Simulation summary

triclinic ordered Mg0.25Zn0.75SiAs2 (space group P1, No. 1) by HSE → length of lattice vector a 6.516 angstrom, cell parameter along the b axis 6.793 angstrom, cell length c 8.009 angstrom, D_calc 4.367 g/cc, ⟨dNN⟩ 2.386 angstrom
ZnSnS2 (space group Pmc21) by LDA → computed E_gap 0.00 eV
TeS (space group P1) by HISS → computed minimum direct band gap 1.665 eV
rhombohedral ordered Ga0.2Al0.8N (space group R3m, No. 160), under 4 GPa pressure by HSE → computed E_gap 4.12 eV
orthorhombic tantalum pentoxide (Ta2O5) (space group Pmmn, No. 59) by rVV10 (remark: doubtful) → cell length c 3.900 angstrom
cubic AlNiAs (space group F-43m, No. 216), fixed NiAlP cell by SCAN → density of states within about 0.2 eV of the Fermi energy 0.181 states/eV per atom, mean Fermi velocity ⟨vF⟩ 5.840 10⁵ m/s, maximum site-projected spin moment 0.000 Bohr magnetons
trigonal Cd2Cu2Ba3As4 (space group P-3m1, No. 164) by r²SCAN → elastic constant C13 29.54 GPa, elastic constant C33 89.98 GPa, elastic constant C44 31.12 GPa, Hill-averaged Poisson ratio 0.242, longitudinal sound velocity vl (polycrystalline) 4.009 km s⁻¹, polycrystalline transverse sound velocity 2.338 km s⁻¹
monoclinic AgYSr2Se4 (space group P2/m, No. 10) by SevenNet-l3i5 (machine-learned potential) → formation energy from the elements -1.59 eV atom⁻¹